Computed values

low-density a-InGaZnO4 (ρ = 5.53 g/cm³), O atom (of a hydroxyl; neighbours Zn at 1.96 Å (which has 4 O), Zn at 2.10 Å (4 O), Zn at 2.20 Å (5 O); H at 0.966 Å; 0.97 Å from the defect) at interstitial H (charge -1; as a hydroxyl; nearest metals Zn at 2.5 Å, Zn at 2.5 Å, Zn at 2.7 Å, Zn at 3.2 Å and Zn at 3.6 Å) / HSE06 ΔSCF on r2SCAN geometries (remark: a learned potential made the glass; it may ionize in a larger cell; metals trap two of the electrons, and in HSE06 such forms are almost never as stable as charge +1; includes a lasting rearrangement of the glass; without the cell's charged background, about 0.2 eV higher per unit of positive charge) / core-level O 1s binding-energy shift (relative to its element's mean in the defect-free film) 0.78 eV